compound  symmetry  method  average volume per atom [Å³/atom]
Sn$_3$Lu$_5$O  P6$_3$/mcm  DFT (r2SCAN)  22
Ni$_{15}$Mn$_4$Sb  P4/mmm  DFT (r2SCAN)  11
Cs3TlFe2Cl8  C2  r2SCAN+U+rVV10  32
ordered AuGa$_{1.5}$Al$_{0.5}$  P-4m2  DFT (r2SCAN)  19
Cs(NH3)2Cl  C2/c  r2SCAN+rVV10  13
Ga$_4$ZnIr$_3$Y$_2$  P-4m2  DFT (r2SCAN)  18
BaFeSe$_2$O$_8$  P-1  r2SCAN+U  14
Fe$_4$MnHf  F-43m  DFT (r2SCAN)  13
Sn$_5$Ag  Cmmm  DFT (r2SCAN)  26
Ru$_2$LaSb$_2$  I4/mmm  DFT (r2SCAN)  22
BiNi2Se2  P63/mmc  r2SCAN+rVV10  19
ZnAu$_3$Pd$_4$  I4/mmm  DFT (r2SCAN)  16
GaMn$_2$Hf$_3$  P4/mmm  DFT (r2SCAN)  16
ZnAg$_2$Ca$_5$  I4/mcm  DFT (r2SCAN)  30
K$_2$BrClF$_8$  Immm  DFT (r2SCAN)  16
BiPd$_2$  I4/mmm  DFT (r2SCAN)  19